| crystal | space group | theory | remark | electron band mass [m0] |
|---|---|---|---|---|
| Mg3Hf3Ir3InGa2 | Imm2 | vdW-DF3-opt1 | doubtful | 1.14 |